Calculated properties

According to PBEsol, Cu$_{5}$Ni$_{3}$ (#65) has a Hill shear modulus of 68.46 GPa, a Hill Young's modulus E$_{H}$ of 183.6 GPa, an isotropic Poisson ratio (VRH) of 0.341, a longitudinal sound velocity v$_{l}$ (polycrystalline) of 5.489 km s⁻¹, an isotropic aggregate V$_{S}$ of 2.698 km s⁻¹ and a Θ$_{D}$ (elastic) of 406.8 K.
At the vdW-DF-C09 level, Li substituting for Mn in TiVWMn (F-43m) (1 in 8) (remark: doubtful: it includes the strain energy of another functional's geometry) shows a substitutional energy of 2.43 eV.
At the r2SCAN level, a neutral N vacancy (site 3 of 3) in In4N3P (P3m1) (32-atom cell) shows a mean outward NN displacement Δr around the defect of -0.053 Å and a largest atomic shift in the host crystal of 0.197 Å.
According to r2SCAN, a neutral N interstitial in rock-salt HfC (#225) (calculated in a cell of 54 atoms) has an electronic density of states near the Fermi level (within about 0.4 eV) of 0.153 states/eV per atom.
According to PBEsol, a (10$\bar{1}$0) thin film of AlCrTaC (thickness ≈ 8 Å, indices referred to the ordered cell, Si substituted for the outermost Al) has a mean nearest-neighbour (NN) spacing of 2.125 Å, an out-of-plane distance between the outermost atoms of 6.532 Å and a distance from a substituted site to the nearest host atom in the film of 2.446 Å.
At the HSE06 level, the (11-20) surface of BaLaNi2As2 (P-3m1) (8.2 Å film) shows a WF of 3.45 eV.
According to BEEF-vdW, the (110) surface of CrRuIrGa (F-43m) (8.4 Å film) (remark: not the ground state) has a WF of 4.87 eV.
According to HSE06+D3(BJ), Ga$_{3}$AlMg$_{4}$Te$_{4}$Se$_{6}$ (#8) has a calculated bandgap energy of 0.00 eV.
At the r2SCAN level, Pd$_{2}$Pt$_{5}$Y (#55) shows an electronic density of states near the Fermi level (within about 0.4 eV) of 0.992 states/eV per atom.
According to PET-OMAD-S (machine-learned potential), BiAgRb$_{2}$Cl$_{6}$ (#87) (remark: without LO-TO splitting) has a highest Γ-point phonon frequency of 266 cm^-1.
According to vdW-DF-C09, Ba at the Rb position in MnRb$_{2}$Br$_{4}$ (#139) (1/8 substitution) (remark: doubtful) has a total spin moment per cell of 0.034 Bohr magnetons and a largest local magnetic moment (spin contribution) of 4.219 Bohr magnetons.
According to r2SCAN, Hf at the Ti position (site 2 of 3) in Ni$_{6}$Ti$_{5}$Mg (#12) (1/10 substitution) has a substitutional energy of 0.05 eV.
At the PBEsol level, the (010) surface plane of LaAsP (#14) (film thickness 13.4 Å) shows a calculated bandgap energy of 0.00 eV.
At the PBEsol level, the (110) surface plane of RhIr$_{5}$ (#38) (film thickness 6.9 Å) shows a specific surface energy of 2.99 J/m^2.
According to LDA, a (0001) thin film of Sn$_{3}$Cu$_{2}$ (thickness ~13 Å, In replacing the outermost Sn atoms) has a WF of 4.23 eV.
At the vdW-DF-cx level, Y$_{8}$P$_{3}$S$_{4}$ (#12) shows an electronic density of states near the Fermi level (within about 0.4 eV) of 0.367 states/eV per atom.
At the PBEsol level, Sb at the Ge position in YMgGe (#139) (1/10 substitution) shows an electronic density of states near the Fermi level (within about 0.4 eV) of 0.345 states/eV per atom.
At the HSE03 level, Pd3S (Cmcm) shows an electronic density of states near the Fermi level (within about 0.4 eV) of 0.332 states/eV per atom.
At the PBEsol level, the (101) surface of NbPt3Al2 (P4/mmm) (8.2 Å film) shows a WF of 4.56 eV.
According to r2SCAN+D3(BJ), N at the O position in ZrLaSbO$_{6}$ (#149) (16.7% N-doped) (remark: doubtful) has a calculated widest gap in the density of states around E$_{F}$ of 1.516 eV.
According to r2SCAN+rVV10, Cl at the Se position (next to 1 Mo and 2 Ti) in NbMo$_{2}$TiSe$_{8}$ (#25) (1/16 substitution) has an electronic density of states near the Fermi level (within about 0.4 eV) of 0.499 states/eV per atom.
At the HISS+SOC level, the (100) surface plane of Sn$_{2}$HfGeO$_{8}$ (#65) (film thickness 9.9 Å) shows a calculated bandgap energy of 3.60 eV.
According to r2SCAN0, Bi at the Te position (next to 4 Hg) in Zn$_{2}$Hg$_{4}$Se$_{3}$Te$_{3}$ (#6) (1/6 substitution) (remark: doubtful) has a total spin moment per cell of 0.250 Bohr magnetons and a largest local magnetic moment (spin contribution) of 0.095 Bohr magnetons.
According to r2SCAN, the (100) surface of Hf2WGa2 (P4/mbm) (13.8 Å film) has a specific surface energy of 2.61 J/m^2.
At the HSE06 level, a neutral Ge monovacancy (site 1 of 12) in SnGe$_{6}$Si (#8) (32-atom simulation cell, with respect to the elemental phases) (remark: doubtful: it includes the strain energy of another functional's geometry) shows an energy of formation of 2.44 eV.
At the r2SCAN+D3(BJ)-ATM level, Mo at the Si position in orthorhombic BeSiN$_{2}$ (#33) (1/8 substitution) (remark: doubtful: it includes the strain energy of another functional's geometry) shows a substitutional energy of 4.98 eV.
At the PET-OMAD-S (machine-learned potential) level, the (101) surface plane of SnGeSe$_{4}$ (#112) (film thickness 15.1 Å) shows a specific surface energy of 0.24 J/m^2.
According to PBEsol, a (101) film of PtAl4Ge (about 14 Å thick (on the ordered crystal's own axes)) has a WF of 4.03 eV.
According to PBEsol, the (110) surface plane of Ni$_{4}$PtFeMn$_{4}$ (#83) (film thickness 9.4 Å) has a magnetic moment of 2.15 μ_B/atom.
At the PBEsol level, the (10$\bar{1}$0) surface plane of EuMg$_{2}$ (#194) (film thickness 10.8 Å) (remark: doubtful) shows an electronic density of states near the Fermi level (within about 0.2 eV) of 1.112 states/eV per atom.
According to r2SCAN, a (010) thin film of ZrAuInTe$_{3}$ (thickness ≈ 8 Å, indices referred to the ordered cell, Tl substituted for the outermost In) has a WF of 3.61 eV.
According to vdW-DF2, NbTaSi$_{3}$C$_{5}$ (#156) has an electronic density of states near the Fermi level (within about 0.4 eV) of 0.345 states/eV per atom.